## the reaction CHCHCCH* + O* → CHCCHC* + OH* on Rh(100)
optB88-vdW//rev-vdW-DF2 results
remark: the same calculation in rev-vdW-DF2 missed its lab check
transition-state energy relative to the separately adsorbed reactants: 1.24 eV

## reaction Ir(EtCp)(chd)* + H* → Ir(chd)* + EtCpH* on Ir(211), EtCpH: 1-ethylcyclopentadiene, chd: 1,3-cyclohexadiene
rev-vdW-DF2 results
remark: this method missed its lab check; an adsorbate's ring lies on the surface, and has nearly left its metal; close to its periodic image, so may depend on the cell's size; a lower path, on which other bonds change too, may exist; a much lower path may exist; only an estimate, as no saddle converged
transition-state energy relative to the separately adsorbed reactants: 2.18 eV

## reaction Ru(acac)2(CO)2* + O* → Ru(acac)2(CO)* + CO2* on Ru(0001) precovered with 7.5 O per nm², 1.59 nm² cell, acac: acetylacetonate
r2SCAN+rVV10//rev-vdW-DF2 results
remark: the same calculation in rev-vdW-DF2 missed its lab check on clean surfaces' barriers; only an estimate, as no saddle converged
transition-state energy relative to the separately adsorbed reactants: 1.93 eV

## surface reaction Pt(CH2CHCH2)2(ads) + O(ads) → Pt(CH2CHCH2)(CH2CCH2)(ads) + OH(ads) on Pt(111)
optB88-vdW//rev-vdW-DF2 results
remark: the same calculation in rev-vdW-DF2 missed its lab check
transition-state energy relative to the separately adsorbed reactants: 1.36 eV